DFT results

crystal & space group & functional & volume [A^3/atom] \\
\hline
LiGaH$_{4}$ & Cmcm, no. 63 & r2SCAN+rVV10 & 10.8 \\
MgRuB$_{4}$ & Cmmm, no. 65 & r²SCAN & 9.3 \\
AuAlSe$_{2}$ & P4$_{2}$/m, no. 84 & r²SCAN & 29.3 \\
Fr2Pb2O3 & I213 & r2SCAN+rVV10 & 27.3 \\